Computed values

[r2SCAN] Zn₃Ru (I4/mmm): enthalpy of formation = -0.17 eV atom⁻¹
[r2SCAN] Ga₂Rh₂La (I4/mmm): enthalpy of formation = -0.90 eV atom⁻¹